Computed values

formula  case  method  remark  result
heavily selenium-doped BP (F-43m, 1.3×10²¹ dopant atoms/cm³ on 3.12% of the phosphorus sites)  periodic dopants in the neutral charge state, lattice vectors of the r2SCAN-relaxed undoped host, spin-orbit effects omitted  HSE06 on r2SCAN geometries  not checked against measurements  EF relative to the CB edge (undoped host, equal number of excess electrons, jellium countercharge) 0.312 eV
InAlP2 in space group P-4m2 doped to 1.4×10²¹ cm⁻³ with Te on the P sublattice (6.25% of sites)  neutral dopants arranged periodically in an ordered alloy, fixed undoped r2SCAN cell, without spin-orbit interaction  LAK on r2SCAN geometries  not checked against measurements  EF relative to the CB edge (undoped host, rigid bands, equal number of added electrons) 0.358 eV; g(EF) of the undoped host in the rigid-band model at equal electron concentration 7.4e+21 per eV per cm³
CdS:Br (wurtzite, P63mc) with Br_S on 6.25% of the S sublattice, 1.2×10²¹ cm⁻³  neutral dopant repeated periodically, cell clamped at the dopant-free r2SCAN+rVV10 lattice, SO coupling ignored  r2SCAN  not checked against measurements  Fermi level position above the CBM 1.327 eV
orthorhombic MgZnO2 (Pmc2₁) doped with Zr at 3.12% of the Mg sites, i.e. 6.6×10²⁰ Zr per cm³  neutral dopants arranged periodically in an ordered alloy, fixed undoped r2SCAN cell, without spin-orbit interaction  TASK on r2SCAN geometries  not checked against measurements  EF relative to the CB edge (undoped host, rigid bands, equal number of added electrons) 1.021 eV; g(EF) of the undoped host in the rigid-band model at equal electron concentration 2.3e+21 per eV per cm³
anatase TiO2:H (I41/amd) with H_O on 1.56% of O sites, 9.1×10²⁰ cm⁻³  periodic dopants in the neutral charge state, lattice vectors of the r2SCAN-relaxed undoped host, spin-orbit effects omitted  LAK on r2SCAN geometries  not checked against measurements  EF relative to the CB edge (undoped host, equal number of excess electrons, jellium countercharge) 0.308 eV
Si3Ge (P-4m2) with P on 0.521% of the Si sites (1.9×10²⁰ cm⁻³)  ordered alloy, periodic array of neutral dopants, site beside 4 Si, at the undoped r2SCAN lattice, site symmetry -42m, no spin-orbit coupling  LAK on r2SCAN geometries  not checked against measurements; another form is close in energy, and other methods may prefer it; the sampled k-points may miss some valleys  Fermi level position above the CBM 0.198 eV
InN (space group P6_3mc) doped with 4.5×10²⁰ cm⁻³ of C replacing 1.39% of the In atoms  q = 0 dopants in a periodic supercell, undoped-host r2SCAN lattice parameters, site symmetry Cs, scalar-relativistic  LAK on r2SCAN geometries  not checked against measurements  EF relative to the CB edge (undoped host, equal number of excess electrons, jellium countercharge) 1.181 eV
ZnO (space group P6_3mc) doped with 5.9×10²⁰ cm⁻³ of Bi replacing 1.39% of the Zn atoms  periodic dopants in the neutral charge state, lattice vectors of the r2SCAN-relaxed undoped host, spin-orbit effects omitted  LAK on r2SCAN geometries  not checked against measurements  Fermi level position above the CBM 0.717 eV
rhombohedral InGaZnO4 (R3m) with Tl substituting for 11.1% of the Zn (1.4×10²¹ dopants per cm³)  gallium and zinc occupying different crystal layers, neutral dopant superlattice, r2SCAN cell parameters of the undoped host, SOC excluded  LAK on r2SCAN geometries  not checked against measurements  EF relative to the CB edge (undoped host, rigid bands, equal number of added electrons) 1.309 eV; g(EF) of the undoped host in the rigid-band model at equal electron concentration 2.1e+21 per eV per cm³
W-doped cubic SrTiO3 (Pm-3m) with 6.25% of the Ti sites substituted (1.0×10²¹ cm⁻³)  periodic dopants in the neutral charge state, lattice vectors of the r2SCAN-relaxed undoped host, spin-orbit effects omitted  TASK on r2SCAN geometries  not checked against measurements  EF relative to the CB edge (undoped host, equal number of excess electrons, jellium countercharge) 0.209 eV
InSb:S (F-43m, N_S = 9.0×10²⁰ cm⁻³, 6.25% of Sb sites)  neutral dopant repeated periodically, cell clamped at the dopant-free r2SCAN+rVV10 lattice, SO coupling ignored  LAK on r2SCAN geometries  not checked against measurements; the Fermi level is uncertain; the sampled k-points may miss some valleys  Fermi level position above the CBM 1.083 eV
In_Mg-doped MgZnO2 (Pmc21) at 12.5% site fraction, 2.6×10²¹ In/cm³  neutral dopants arranged periodically in an ordered alloy, fixed undoped r2SCAN cell, without spin-orbit interaction  HSE06 on r2SCAN geometries  not checked against measurements; the Fermi level is uncertain  Fermi level position above the CBM 1.491 eV
S-doped cubic BN (F-43m) with 6.25% of the N sites substituted (5.3×10²¹ cm⁻³)  periodic dopants in the neutral charge state, lattice vectors of the r2SCAN-relaxed undoped host, spin-orbit effects omitted  r2SCAN  not checked against measurements  EF relative to the CB edge (undoped host, equal number of excess electrons, jellium countercharge) 1.132 eV
Sb_Zn-doped MgZnO2 (Pmc21) at 6.25% site fraction, 1.3×10²¹ Sb/cm³  long-range-ordered alloy, q = 0 dopant with periodic images, r2SCAN lattice of the undoped host, site point group m, no SOC  TASK on r2SCAN geometries  not checked against measurements; another form is close in energy, and other methods may prefer it; dopant states pin the Fermi level, so the carrier count is an estimate  EF relative to the CB edge (undoped host, rigid bands, equal number of added electrons) 0.695 eV; g(EF) of the undoped host in the rigid-band model at equal electron concentration 1.7e+21 per eV per cm³
BP (F-43m) with C on 3.12% of the B sites (1.3×10²¹ cm⁻³)  periodic array of neutral dopants, at the undoped r2SCAN lattice, no spin-orbit coupling  r2SCAN  not checked against measurements  EF relative to the CB edge (undoped host, equal number of excess electrons, jellium countercharge) 0.305 eV
InGaZnO4 (R3m) with B on 25% of the Zn sites (3.1×10²¹ cm⁻³)  crystal with Ga and Zn in separate layers, periodic array of neutral dopants, at the undoped r2SCAN lattice, site symmetry m, no spin-orbit coupling  HSE06 on r2SCAN geometries  not checked against measurements; the host is distorted throughout the cell; another form is close in energy, and other methods may prefer it  EF relative to the CB edge (undoped host, equal number of excess electrons, jellium countercharge) 2.116 eV